Simulation summary

Compound  Symmetry  Case  Functional  Remark  Result
CH3CH(CH2)CH3 ligand dissociation Al(CH3CH(CH2)CH3)3* → Al(CH3CH(CH2)CH3)2* + CH3CH(CH2)CH3* on the Al/Ni-terminated (110) surface of NiAl at a PF3 precoverage of 1.8 nm⁻²  -  1.64 nm² cell  optB88-vdW//rev-vdW-DF2  the same calculation in rev-vdW-DF2 missed its lab check on clean surfaces' barriers; an adsorbed state may be short-lived; the saddle has no imaginary mode on a rigid slab  transition-state energy relative to the adsorbed reactant 0.28 eV
single Co adatom on the Ru(0001) surface alloy with 25 at.% Ge in the outermost layer  -  -  r²SCAN+rVV10  not checked against measurements; the slab's magnetism may be an artefact; the added element's arrangement is assumed  adatom migration barrier for hopping in the most favorable direction 0.307 eV; energy barrier for the exchange mechanism with a surface atom 1.029 eV
wurtzite AlN  P63mc  Y on Al's site next to interstitial H, charge 0, spin 1/2, about Cs symmetry, nucleus: Al with 4 N at 1.88 to 1.89 Å, 3.9 Å from the atom with the most spin, mean of 2 alike  HSE06 hybrid DFT  this charge is never the stable one  ²⁷Al quadrupolar coupling constant 1.61 MHz; η_EFG 0.67; integrated spin magnetization in the atom's Voronoi volume 0.014 electrons; atomic s spin population ρs (PAW sphere) 0.003 electrons; p-orbital spin population in the atom's PAW sphere 0.007 electrons; Nd↑ − Nd↓ in the atom's PAW sphere 0.002 electrons
Si2CN4  Aea2  Re on Si's site  G0W0@r²SCAN + r²SCAN relaxation energies  spin-orbit coupling matters here, and is left out; less sure for a partly filled d or f shell; the host's gap may be too narrow; not converged with the cell's size; not checked against measurements  acceptor ionization energy (-/0) 4.61 eV
ordered Hf0.5Zr0.5O2  No. 7  Sr_Hf, polar orthorhombic phase, Hf and Zr in alternate (001) planes, charge 0, atom: Hf with 8 O at 1.99 to 2.58 Å, 3.7 Å from the defect  HSE06 ΔSCF on r²SCAN geometries  such values missed their lab check, which had only other elements; the frozen core may make Hf's shifts 10 to 20% too large  Hf 4f binding energy shift with respect to the pristine bulk 0.17 eV
amorphous InZnO_x (In/Zn = 1/2)  -  In atom (bonded to 5 O at 2.09 to 2.19 Å), defect-free, quenched sample 4  HSE06 on r²SCAN geometries  such values missed their lab check, which had only other elements; a learned potential made the glass  C_Q(¹¹⁵In) 315 MHz
SiO2/Si0.75Ge0.25(001) system with the in-plane lattice parameter fixed to that of Si  -  Si atom (bonded to 3 O at 1.63 to 1.65 Å and 1 Si at 2.47 Å; 1.4 Å from the defect's centre; 5.9 Å into the amorphous SiO2 from the other interface) at an O vacancy (charge 0; 5.6 Å into the amorphous SiO2 from the interface) in a stack  HSE06 hybrid DFT  one small model of the interface; the alloy is an ordered stand-in  silicon partial atomic charge (IAO scheme, ground state) 1.39 e
pristine RuAl(110)  -  ordered monolayer of the carboxylic acid C5H10O2 (R-COOH → RCOO* + ½ H2, R = butyl), 5.32 molecules per nm², 2 per cell  rev-vdW-DF2  this kind of calculation missed its lab check; r2SCAN+rVV10's magnetism here may be an artefact  monolayer thickness (top atom of the uncoated surface to top atom of the molecules, excluding H) 7.0 angstrom
interstitial H in amorphous In-Ga-Sn-Zn oxide (In:Ga:Sn:Zn = 2:1:1:2)  -  -  HSE06 hybrid DFT  a learned potential made the glass; not checked against measurements; leaves out levels buried in the valence band; some of its traps are shallow in r2SCAN, and may ionise in a larger cell  SD of the filled KS defect eigenvalue over sites, q = -1, OH plus trapped electron pair 0.50 eV
diamond-cubic Ge  Fd-3m  C on Ge's site next to P on Ge's site, at the measured lattice, charge -1, C3v symmetry, atom: the defect's P, with 3 Ge as neighbours  r2SCAN meta-GGA  -  highest single-atom vibrational wavenumber with all other atoms frozen 305 cm⁻¹; second-highest vibrational wavenumber from the single-atom partial Hessian (all other atoms frozen) 305 cm⁻¹; ν̃_E (softest axis, all other atoms fixed) 227 cm⁻¹
surface reaction SiH2I2_ad → SiHI2_ad + H_ad on Si-terminated WSi2(112) (tetragonal phase) in the presence of 6.4 coadsorbed Br per nm²  -  1.24 nm² cell  harmonic transition-state theory on rev-vdW-DF2  this method missed its lab check on clean surfaces' barriers; the surface itself rearranges; the layer has a lower arrangement that the search missed; the layer rearranges into a higher form than its reference, and a lower one may exist  log10 of the forward rate constant in s⁻¹ at 200 °C -4.8; log10 of the forward rate constant in s⁻¹ at 300 °C -1.7; log10 of the forward rate constant in s⁻¹ at 400 °C 0.4
amorphous GaZnO_x (Ga/Zn = 5/1)  -  Ga atom (bonded to 4 O; 2.86 Å from the defect) at an O vacancy with one H 3.9 Å away (charge +1; as H on metal; the missing O was bonded to 3 Ga; the metals nearest to the vacant site are Ga at 1.8 Å, Ga at 2.1 Å, Ga at 2.4 Å, Ga at 2.9 Å and Ga at 3.2 Å)  r2SCAN meta-GGA  such values missed their lab check; a learned potential made the glass  ⁷¹Ga QCC (C_Q) -19.2 MHz; quadrupolar asymmetry 0.24
alpha-Ga2O3  No. 167  N_O, charge +5, N relaxed off the site, like an interstitial beside a vacancy, no free-carrier scattering, 1e20 defects/cm³  PBEsol (partly with r²SCAN force constants) + T-matrix and Boltzmann transport  the same calculation in r2SCAN missed its lab check on dopants that give free carriers; the defect's scattering is probably a little low  phonon thermal conductivity normal to the c-axis at 300 K 9.49 W/(m·K); phonon thermal conductivity parallel to the c-axis at T = 300 K 10.2 W/(m·K)
quartz (SiO2)  No. 154  Mg_Si–Mg_Si complex, charge -1, spin 1/2, about C1 symmetry, nucleus: Mg with 4 O at 1.84 to 2.20 Å, part of the defect, 4.64 Å from the atom with the most spin  HSE06 hybrid DFT  -  ²⁵Mg quadrupolar coupling constant CQ 13.2 MHz; η_EFG 0.73; integrated spin magnetization in the atom's Voronoi volume 0.000 electrons
β-Si3N4(0001) covered with NH2 (6.0 nm⁻²) and NH (6.0 nm⁻²)  -  band of the symmetric N-H stretch of weakly hydrogen-bonded NH2 bonded to Hf and Si (the lower in wavenumber of 2 such; one mode per cell) at the reacting site after the step N-HfCl2(NH2)* + NH3 → N-HfCl(NH2)2* + HCl (earlier: HfCl4 binds at N-H and loses Cl as HCl, then NH3 replaces the grafted group's Cl with NH2, releasing HCl), 1.5 nm² cell  DFT (PBEsol)  the product may have lower forms  bond length averaged over the stretching bonds 1.033 angstrom
Ir  No. 225  Ru randomly substituted for Ir, 5.8 per 100 lattice sites  DFT (PBEsol)  -  typical dNN(Ru–Ru) 3.45 angstrom; typical shortest Ru–Ir distance for each Ru atom 2.69 angstrom; typical dNN(Ir–Ir) 2.70 angstrom
baddeleyite-type HfO2  -  Al_Hf–Cu_i complex, charge +1, spin 1/2, about C1 symmetry, nucleus: Cu with 5 O at 1.90 to 2.30 Å, 1 Al at 2.49 Å and 1 Hf at 2.69 Å, part of the defect and with the most spin  PBEsol on HSE06 geometries  -  integrated spin magnetization in the atom's Voronoi volume 0.530 electrons
amorphous In-Ga-Zn oxide (In:Ga:Zn = 3:1:1)  -  In atom (bonded to 6 O at 2.15 to 2.28 Å), defect-free, quenched sample 6  r2SCAN meta-GGA  such values missed their lab check, which had only other elements; a learned potential made the glass  C_Q(¹¹⁵In) -104 MHz; quadrupolar asymmetry 0.88
4H-SiC  -  P_C–V_C complex, on the hexagonal site of C and the quasi-cubic site of C, net spin 0 μB at charge +1 and 1 μB at charge 0  HSE06 hybrid DFT  one charge is never the lowest (negative U); such values missed their lab check  free-to-bound emission linewidth at 0 K (hole capture in charge state 0) 0.40 eV
GaP  -  N_P–V_Ga complex, charge -3, C3v symmetry, local vibrational mode: the highest of 2, 2-fold degenerate  HSE06 at r²SCAN's lattice  -  harmonic wavenumber for a supercell of 64 lattice sites with single-k-point sampling 649 cm⁻¹
InAl3P4  P-43m  Mo on Al's site, an ordered alloy, in the growth that favours it most, with chemical potentials relative to the elements of -0.66 eV for Mo and -0.74 eV for Al  r²SCAN with HSE06 band edges  the defect may not keep this charge in a larger cell; an unsure finite-size correction; not checked against measurements  formation energy (charge +3, Fermi level at VBM) 1.91 eV
interstitial C near the a-SiO2/a-InGaZnO4 interface  -  1.4 Å into the amorphous InGaZnO4 from interface 2, bonded to 1 Ga + 2 O at charge +2, bonded to 2 O + 1 Zn at charge 0  HSE06 hybrid DFT  one site in one model; a metastable level; includes a wider rearrangement of the stack; the defect moves or rebonds away from this site; not converged with the cell's size; this method missed its lab check  Et − Ev (+1/0), a-InGaZnO4 1.44 eV; conduction band minimum of amorphous InGaZnO4 minus the (+1/0) charge transition level 1.19 eV; Et − Ev (+1/0), a-SiO2 2.60 eV; conduction band minimum of amorphous SiO2 minus the (+1/0) charge transition level 4.87 eV
hexagonal La2O3  P-3m1  Si on La's site next to Sr on La's site, in its lowest form at each charge  HSE06 hybrid DFT  not checked against measurements  lowest principal elastic dipole moment at charge 0 (positive sign: defect expands the lattice) -10.0 eV; intermediate eigenvalue of the elastic dipole tensor in charge state 0 (positive for lattice expansion) -8.6 eV; largest principal value of the elastic dipole tensor in charge state 0 (positive for lattice expansion) 4.0 eV
H-free a-SiO_xC_y with 9 at.% C (cell composition Si42C10O64)  -  reaction Si-O + CH3OH → Si-OCH3 + H-O of one molecule with one Si-O bond, at one 1.67 Å bond picked for a low transition state, with the attacked Si bonded to 4 O, and the leaving O to 2 Si at an angle of 133° to the bond  transition-state theory on r²SCAN+rVV10  not checked against measurements; the glass is a bond-switching model; other bonds change too; may be several orders of magnitude too high; includes the molecule's move from another atom, where it may react more easily; no tunnelling or back reaction  log10 of the reaction rate constant k in s⁻¹ at 25 °C, starting from the molecular precursor state beside the bond 5.6
amorphous In-Ga oxide (In:Ga = 2:1)  -  metal atom (of those within 4 Å) whose 1s level changes most at an O vacancy (charge +2)  r²SCAN ΔSCF  not checked against measurements; a learned potential made the glass; some sites include a lasting rearrangement of the glass  1σ scatter in ΔEB(In 3d) over 21 sites where the atom is In 0.35 eV
stibnite Sb2S3  No. 62  Ge_S, on the 4c site with 3 Sb neighbours at a mean 2.75 Å  DD-RSH-CAM  -  nearest-neighbor Ge-S distance (charge state +4) 2.36 angstrom; germanium displacement from the lattice site in the +4 charge state 1.76 angstrom; nearest-neighbor Ge-S distance (charge state +2) 2.28 angstrom; germanium displacement from the lattice site in the +2 charge state 1.92 angstrom; nearest-neighbor Ge-S distance (charge state 0) 2.41 angstrom; germanium displacement from the lattice site in the 0 charge state 0.62 angstrom
a-InGaZnO4 at a low density of 5.24 g/cm³  -  O atom (bonded to 1 In, 1 Ga and 1 Zn; to 1 In, 1 Ga and 2 Zn without the defect; 3.38 Å from the defect) at interstitial H (charge +1; as a hydroxyl; nearest metals Zn at 2.4 Å, Zn at 2.4 Å, Zn at 2.7 Å, In at 2.8 Å and Ga at 2.9 Å)  LAK on r²SCAN geometries  such values missed their lab check; a learned potential made the glass; includes a lasting rearrangement of the glass; the sign means little, as η is near 1  ¹⁷O C_Q 4.24 MHz
hydroxylated m-ZrO2(001), OH_br density = 7.5 nm⁻² (br = bridging)  -  reaction O-Hf(C5H5)(NMe2)2* + H2O → O-Hf(C5H5)(NMe2)(OH)* + HNMe2 (co-reactant's ligand exchange; following O-H* + HfCp(NMe2)3 → O-Hf(C5H5)(NMe2)2* + HNMe2; the grafted Hf is bonded to two O and one OH of the surface), 1.07 nm² cell  rev-vdW-DF2//r²SCAN+rVV10  r2SCAN+rVV10 missed its lab check on barriers; a higher saddle may lie on the way; the barrier may be largely the molecule's release from another site; the saddle may be that of another motion  activation barrier, largest rise from a minimum to a saddle 0.98 eV; ΔE‡ measured from the infinitely separated reactants 0.15 eV; reverse barrier (largest rise from a minimum to a saddle) 0.71 eV
Tm-substituted Pbca Hf0.5Zr0.5O2 (antipolar orthorhombic), Tm/(all cations) = 18.8%, compensating O vacancy site fraction = 4.69%  -  stress-free, one quasi-random Hf13Zr13Tm6O61 cell  HSE06 on r²SCAN+rVV10 geometries  not checked against measurements; the polar phase is strongly distorted; a more distorted form of the stress-free antipolar phase is lower  energy relative to the polar orthorhombic Pca2_1 phase 2.3 meV per formula unit
reaction Co(Me-amd)2* → Co(Me-amd)* + Me-amd* on Si-terminated CoSi2(111) precovered with 16.1 Si per nm²  -  1.49 nm² cell, Me-amd: N,N'-dimethylacetamidinate  harmonic transition-state theory on optB88-vdW//rev-vdW-DF2  the same calculation in rev-vdW-DF2 missed its lab check on clean surfaces' barriers; the saddle has no imaginary mode on a rigid slab; may be too fast, as any rise to the separated fragments isn't counted  log10 of the forward rate constant in s⁻¹ at 200 °C 5.0; log10 of the forward rate constant in s⁻¹ at 300 °C 6.4; log10 of the forward rate constant in s⁻¹ at 400 °C 7.4; log10 of the fraction of gas-phase collisions with the surface that lead to reaction at 300 °C 0.0
(110) surface of diamond covered with hydrogen except at the reaction site  -  reaction H(g) + F* → HF(g) (abstraction by a radical) at a surface C atom, a neighbouring C bears H, 1.07 nm² cell  transition-state theory on ωB97M-V//r²SCAN+rVV10  r2SCAN+rVV10 missed its lab check on barriers  lg(r/s⁻¹) per free surface site, gas → TS, 1 Torr, 700 °C 0.4; lg(r/s⁻¹) per free surface site, gas → TS, 1 Torr, 900 °C 1.4; lg(r/s⁻¹) per free surface site, gas → TS, 1 Torr, 1100 °C 2.0
Ru2Al3  No. 139  Zn_Al, the lowest of the inequivalent sites  r2SCAN meta-GGA  not checked against measurements  Zn impurity formation energy, referenced to bulk Zn and bulk Al 1.28 eV